[HSE06] Cs3AgHg2Cl8 in #164: calculated E_g^dir = 2.74 eV, bandgap calculated with spin–orbit coupling (SOC) = 2.68 eV, calculated smallest direct gap including spin–orbit coupling (SOC) = 2.68 eV
[HSE06] Rb2NaNpCl6 in #14: calculated E_g^dir = 3.82 eV
[r2SCAN+U+rVV10] RbGeVBr6 in #149: calculated E_g^dir = 0.62 eV
[HSE06] Cs3Na2CuAs2 in P63/mmc: calculated E_g^dir = 1.02 eV, bandgap calculated with spin–orbit coupling (SOC) = 0.94 eV
[r²SCAN] Li2AgNbS4 in #31: calculated E_g^dir = 2.21 eV
[HSE06] Tl4PuS4 in C2/m: calculated E_g^dir = 1.23 eV
[r2SCAN+rVV10] NaPu2Cl6 in #136: calculated E_g^dir = 0.14 eV, bandgap calculated with spin–orbit coupling (SOC) = 0.19 eV
[HSE06] scheelite-type YAsO4 in #88: calculated E_g^dir = 6.14 eV, bandgap calculated with spin–orbit coupling (SOC) = 6.14 eV
[HSE06] MgFeAlO4 in #74: calculated E_g^dir = 4.24 eV
[GW (G0W0@r2SCAN)] Bi2Pd2O7 in #227: calculated E_g^dir = 1.43 eV, QP weight at the VBM = 0.72, QP renormalization factor Z_CBM = 0.71, bandgap calculated with spin–orbit coupling (SOC) = 1.33 eV, calculated smallest direct gap including spin–orbit coupling (SOC) = 1.33 eV
[HSE06] Cs2PaSe3 in #63: calculated E_g^dir = 2.04 eV
[HSE06] LiLa2PuS5 in #36: calculated E_g^dir = 1.70 eV